First-principles data

We ran HSE06@PBE on zinc silicate-II (+1.5% (001) biaxial strain, out-of-plane dimension fixed) and found that its calculated E_g is 4.50 eV. Experiment gives unstrained Zn2SiO4 (willemite, R-3) a band gap of 5.4 eV.
When Cu2InScO4 (space group P312) is calculated with PBE+U, the electron effective mass m* is 0.53 m0.
When Ba4ICl7 (space group Pm) is calculated with PET-OMat-S (machine-learned potential), the ΔH_f is -2.63 eV atom⁻¹.
When TaNbP2 (space group P-6) is calculated with DFT (PBE), the N(E) within ~0.4 eV of E_F is 0.392 states/eV per atom.